According to RPBE on r2SCAN+rVV10 geometries, an orthorhombic (Pca2_1) HfO<sub>2</sub>(001) ferroelectric capacitor with W(110) electrodes at zero bias (8 cation planes thick, bcc W strained to fit the film, abrupt single-domain model, polarization counted from cubic fluorite, with 1/2 O added for each outermost cation at its top interface, polarized toward the top interface) (remark: not checked against measurements; includes any change in the interface's reconstruction) has an energy change from the stoichiometric interface (relative to O2 at 0 K, uncorrected) of -3.40 eV per O added. According to PBEsol on r2SCAN+rVV10 geometries, a shorted capacitor of polar (Pca21) ZrO2 (001) between W(110) electrodes (8 cation planes thick, bcc W strained to fit the film, abrupt single-domain model, polarization counted from cubic fluorite, with 1/2 O added for each outermost cation at its top interface, polarized toward the top interface) (remark: not checked against measurements; includes any change in the interface's reconstruction) has an energy change from the stoichiometric interface (relative to O2 at 0 K, uncorrected) of -4.04 eV per O added.